DFT results

We ran r2SCAN meta-GGA on CaSiN2 (I-42d) and found that its ε∞ (r2SCAN) is 4.64.
When RbSb3Se5 (P2_1/c, No. 14) is calculated with r2SCAN meta-GGA, the ε∞ (r2SCAN) is 9.28.
When Sr6ScAl(BO3)6 (R-3, No. 148) is calculated with r2SCAN meta-GGA, the ε∞ (r2SCAN) is 3.07.
We ran r2SCAN meta-GGA on CaMg2P2 (Pnma) and found that its ε∞ (r2SCAN) is 7.29.
When BaSr3Sc2Ga2O10 (P1, No. 1) is calculated with r2SCAN meta-GGA, the ε∞ (r2SCAN) is 3.73.
We ran r2SCAN meta-GGA on InGeSiP (Pmn2_1, No. 31) and found that its ε∞ (r2SCAN) is 11.81.
We ran r2SCAN meta-GGA on ZnB2Se4 (I-4, No. 82) and found that its ε∞ (r2SCAN) is 7.18.
When pyrochlore Y2Ti2O7 (Fd-3m, No. 227) is calculated with r2SCAN meta-GGA, the ε∞ (r2SCAN) is 5.38.